DFT results

hybrid DFT (HSE06) run on RaCa2Bi2 (#164) finished: calculated electronic band gap = 1.6 eV
DFT (r2SCAN) run on Ba2TmOsO6 (#225) finished: formation energy per atom = -2.8 eV per atom
derived from r2SCAN and from the RPA on formation and cohesion (on PBEsol's orbitals) run on rocksalt LaTe (#225) finished: RPA correction to the DFT formation energy = 0.18 eV per atom
DFT (r2SCAN) run on CaAgN (P4/mmm) finished: net spin moment = 0.0 Bohr magnetons per atom
DFT (r2SCAN) run on Cs2CdPtCl6 (#139) finished: formation energy per atom = -1.5 eV per atom
hybrid DFT (HSE06) run on Pd(NO3)2 (#14) finished: calculated electronic band gap = 3.5 eV
DFT (r2SCAN) run on SrCdGe (P63/mmc) finished: mass density = 5.55 g/cm³, formation energy with respect to competing phases = -62 meV per atom, atomisation energy per atom = 2.82 eV per atom, density of states at the Fermi energy = 0.04 per eV per atom
r2SCAN+rVV10 run on Rh4Pd2Hg7Pb5 (#8) finished: net spin moment = 0.0 Bohr magnetons per atom
r2SCAN+rVV10 run on Ti(PO4)F (#15) finished: calculated minimum direct energy gap = 3.20 eV
DFT (r2SCAN) run on CaAuZn (#62) finished: V/N = 21 Å³ per atom
r2SCAN+rVV10 run on CsCrF3 (P3121) finished: net spin moment = 0.8 Bohr magnetons per atom
r2SCAN+rVV10 run on NaMn2CoPH5 (#107) finished: largest local moment = 3.59 μB, magnetization = 0.00 T, E(lowest non-FM order) − E(FM) = -289 meV per magnetic atom